DFT results

Crystal	Space group	Theory	E_form [eV/atom]
Ca2PdGa3Al4	P-4m2	PET-OMat-S (machine-learned potential)	-0.4